Calculations on K on AlSb(001) with r²SCAN yield a γ_int of -0.665 J/m².
Calculations on the Os/CdS(000-1) interface with r²SCAN yield a γ_int of 1.73 J/m².
Calculations on the La/ZnTe(110) interface with r²SCAN yield a γ_int of -4.09 J/m².
With r²SCAN, we obtain for Al on Ge(001) a γ_int of 0.821 J/m².
With r²SCAN, we obtain for the Ti/Ge(100) interface a γ_int of -1.01 J/m².
Calculations on the Eu/Ga2AsP(110) interface with r²SCAN yield a γ_int of -2.34 J/m².
With r²SCAN, we obtain for the Cd/CdTe(001) interface a γ_int of 0.452 J/m².
Calculations on the NiGe/AlP(110) interface with r²SCAN yield a γ_int of 1.25 J/m².
Calculations on the Hf/BAs(110) interface with r²SCAN yield a γ_int of -1.19 J/m².
Calculations on the NiGe/ZnTe(110) interface with r²SCAN yield a γ_int of 1.12 J/m².
Calculations on HfSi2 on Ga2AsSb(001) with r²SCAN yield a γ_int of 0.341 J/m².
Calculations on TiAl on AlGaSb2(001) with r²SCAN yield a γ_int of 0.828 J/m².
Calculations on HfB2 on Si(001) with r²SCAN yield a γ_int of 2.40 J/m².
Calculations on the Ti5Ge3/SiGe(100) interface with r²SCAN yield a γ_int of 1.15 J/m².
Calculations on the Cd/InGaP2(110) interface with r²SCAN yield a γ_int of 0.545 J/m².
With r²SCAN, we obtain for IrGe on Ge(001) a γ_int of 0.914 J/m².
Calculations on Sc3Si5 on Si(111) with r²SCAN yield a γ_int of 0.625 J/m².
Calculations on the PtSi/In2AsP(001) interface with r²SCAN yield a γ_int of 0.686 J/m².
With r²SCAN, we obtain for LaSi2 on SiGe(001) a γ_int of 0.755 J/m².
With r²SCAN, we obtain for the Bi/AlSb(001) interface a γ_int of 0.538 J/m².
Calculations on the In/Si(111) interface with r²SCAN yield a γ_int of 0.419 J/m².
With r²SCAN, we obtain for the PdGe/CdSe(0001) interface a γ_int of 0.887 J/m².
Calculations on TiN on Cd2SeTe(110) with r²SCAN yield a γ_int of 1.63 J/m².
Calculations on the Er3Si5/BeTe(110) interface with r²SCAN yield a γ_int of -0.0198 J/m².
With r²SCAN, we obtain for the LaSi/Si(100) interface a γ_int of 0.630 J/m².
Calculations on the Zr/GaAs(100) interface with r²SCAN yield a γ_int of -1.93 J/m².
With r²SCAN, we obtain for the Mg/BAs(001) interface a γ_int of -0.161 J/m².
Calculations on the Mg/Si(110) interface with r²SCAN yield a γ_int of 0.586 J/m².
With r²SCAN, we obtain for the NiGe/AlSb(110) interface a γ_int of 0.793 J/m².
Calculations on the Eu/InAs(100) interface with r²SCAN yield a γ_int of -3.58 J/m².
Calculations on NiSi on ZnSe(110) with r²SCAN yield a γ_int of 1.46 J/m².
With r²SCAN, we obtain for the NbSi2/InGaAs2(110) interface a γ_int of 1.50 J/m².